Computed values

R3c-LiNbO3, 180° wall on (10-10), X-wall configuration, biaxial strain η = +3% in the plane perpendicular to the spontaneous polarization; r2SCAN; domain wall width 2ξ from a tanh fit: 2.3 Å
R3c-LiTaO3, 180° wall on (11-20), the Y wall; PBEsol; domain wall width 2ξ from a tanh fit: 2.8 Å